Crystal  Symmetry  System  Functional  Remark  Result
Ba2IrO6  Fm-3m  -  SCAN  -  electronic density of states near the Fermi level (within about 0.2 eV) 0.626 states/eV per atom
monoclinic Sn2CrTi5O  Cm, No. 8  -  r2SCAN  -  electronic density of states near the Fermi level (within about 0.2 eV) 0.776 states/eV per atom
NbRu2Cu  P4/mmm  on the lattice of NbRu2Pt  SCAN+rVV10  -  electronic density of states near the Fermi level (within about 0.2 eV) 0.871 states/eV per atom; mean Fermi velocity ⟨vF⟩ 3.669 10⁵ m/s
cubic BiTe  Fm-3m, No. 225  -  vdW-DF3-opt2  -  electronic density of states near the Fermi level (within about 0.2 eV) 0.762 states/eV per atom; mean Fermi velocity ⟨vF⟩ 12.31 10⁵ m/s
tetragonal HfSiTe  P4/nmm, No. 129  in the unit cell of HfSiSe  rVV10  -  electronic density of states near the Fermi level (within about 0.2 eV) 0.107 states/eV per atom
tetragonal CuNb  P4/nmm, No. 129  -  r2SCAN  -  electronic density of states near the Fermi level (within about 0.2 eV) 0.943 states/eV per atom; mean Fermi velocity ⟨vF⟩ 3.002 10⁵ m/s
orthorhombic Ti3C  Cmcm, No. 63  -  PBEsol  -  electronic density of states near the Fermi level (within about 0.2 eV) 0.910 states/eV per atom
tetragonal AlFe2RuC  P4/mmm, No. 123  -  r2SCAN  -  electronic density of states near the Fermi level (within about 0.2 eV) 0.641 states/eV per atom; degree of spin polarisation around EF -23.80 %; largest local spin magnetic moment μ_spin 2.174 μ_B
Mn4Fe4Pt  I4/mmm  -  r2SCAN  -  electronic density of states near the Fermi level (within about 0.2 eV) 0.939 states/eV per atom; degree of spin polarisation around EF 33.42 %; largest local spin magnetic moment μ_spin 2.411 μ_B
tetragonal Ti3TaP2  I4mm, No. 107  -  optB88-vdW  doubtful: the average over energy may be far from the value at the Fermi level itself, and can even change the other way  electronic density of states near the Fermi level (within about 0.2 eV) 0.605 states/eV per atom
tetragonal AlPt8  I4/mmm, No. 139  -  PBEsol  -  electronic density of states near the Fermi level (within about 0.2 eV) 0.909 states/eV per atom
trigonal NiCo2TiSi5  P3m1, No. 156  -  MS-PBEl  -  electronic density of states near the Fermi level (within about 0.2 eV) 0.393 states/eV per atom